Calculated properties

gas-phase dissociative ionization e⁻ + ZnCl2(PMe3) → ZnCl(PMe3)⁺ + Cl + 2 e⁻; B2GP-PLYP-D3(BJ)//ωB97X-D3(BJ) (remark: not checked against measurements); minimum energy thermochemically required for the reaction at 0 K 9.89 eV
the gas-phase dissociative ionization e⁻ + FeH(CO)4 → FeH(CO)3⁺ + CO + 2 e⁻; PBE0-D3(BJ)//ωB97X-D3(BJ) (remark: not checked against measurements); minimum energy thermochemically required for the reaction at 0 K 9.15 eV
the gas-phase dissociative electron attachment e⁻ + NbO(OMe)2 → NbO(OMe)⁻ + OCH3; PBE0-D3(BJ)//ωB97X-D3(BJ) (remark: not checked against measurements; a ground state's spin is unsure); minimum energy thermochemically required for the reaction at 0 K 3.61 eV
the gas-phase dissociative electron attachment e⁻ + RhI → Rh⁻ + I; B2GP-PLYP-D3(BJ)//ωB97X-D3(BJ) (remark: not checked against measurements; includes a large, rough spin-orbit shift; an atom's spin-orbit lowering may be too small); minimum energy thermochemically required for the reaction at 0 K 1.67 eV
gas-phase ion-pair formation e⁻ + Co(CO)2(NO)(CNMe) → Co(CO)2(NO)⁺ + CNMe⁻ (as loosely held pieces) + e⁻, CNMe: methyl isocyanide; r²SCAN-D4//ωB97X-D3(BJ) (remark: not checked against measurements); minimum energy thermochemically required for the reaction at 0 K 10.19 eV
the gas-phase dissociative electron attachment e⁻ + Ta(O)H2 → Ta(O)H + H⁻; PBE0-D3(BJ)//ωB97X-D3(BJ) (remark: not checked against measurements; a ground state's spin is unsure); minimum energy thermochemically required for the reaction at 0 K 2.56 eV
dissociative attachment process e + NbO(OH) → O + Nb(OH)⁻ in the gas phase; ωB97M-V//ωB97X-D3(BJ) (remark: not checked against measurements); minimum energy thermochemically required for the reaction at 0 K 6.64 eV
process CHF2I(g) + e⁻ → CHFI(g) + F⁺(g) + 2e⁻; PBE0-D3(BJ)//ωB97X-D3(BJ); minimum energy thermochemically required for the reaction at 0 K 22.27 eV
gas-phase dissociative electron attachment e⁻ + Si(NMe2)4 → Si(NMe2)3 + NMe2⁻; B2GP-PLYP-D3(BJ)//ωB97X-D3(BJ) (remark: not checked against measurements); minimum energy thermochemically required for the reaction at 0 K 3.74 eV
gas-phase dissociative electron attachment e⁻ + MoCl3(OtBu) → MoCl2(OtBu)⁻ + Cl; r²SCAN-D4//ωB97X-D3(BJ) (remark: not checked against measurements); minimum energy thermochemically required for the reaction at 0 K 2.14 eV
process ZrH2F(g) + e⁻ → ZrHF(g) + H⁺(g) + 2e⁻; CCSD(T)//ωB97X-D3(BJ) (remark: not checked against measurements); minimum energy thermochemically required for the reaction at 0 K 16.80 eV
gas-phase dissociative ionization e⁻ + MeNH2 → NHMe + H⁺ + 2 e⁻, parent molecule: methylamine; ωB97M-V//ωB97X-D3(BJ); minimum energy thermochemically required for the reaction at 0 K 17.64 eV
gas-phase ion-pair formation e⁻ + GaMe3(C2H4) → GaMe3⁻ + C2H4⁺ + e⁻; CCSD(T)//ωB97X-D3(BJ) (remark: not checked against measurements); minimum energy thermochemically required for the reaction at 0 K 10.80 eV
the gas-phase ion-pair formation e⁻ + SnMe3(NC4H8) → SnMe2(NC4H8)⁺ + CH3⁻ + e⁻, ligand: pyrrolidino; PBE0-D3(BJ)//ωB97X-D3(BJ) (remark: not checked against measurements); minimum energy thermochemically required for the reaction at 0 K 8.69 eV
dissociative electron attachment to gas-phase RuCl2(CO) yielding Cl⁻ and RuCl(CO); ωB97M-V//ωB97X-D3(BJ) (remark: not checked against measurements; a ground state's spin is unsure); minimum energy thermochemically required for the reaction at 0 K -0.18 eV
gas-phase GeF2⁺ production via e⁻ + GeF2(OH) → GeF2⁺ + OH + 2e⁻; PBE0-D3(BJ)//ωB97X-D3(BJ) (remark: not checked against measurements); minimum energy thermochemically required for the reaction at 0 K 13.36 eV